Simulation summary

At the PBEsol level, the Mn-Pt-Pd compound MnPt4Pd3 (I4/mmm) shows an electronic DOS in a window of about ±0.4 eV centered on the Fermi energy of 1.127 states/eV per atom, a DOS spin polarization near EF of 15.21 % and a maximum local spin moment of 3.667 μ_B.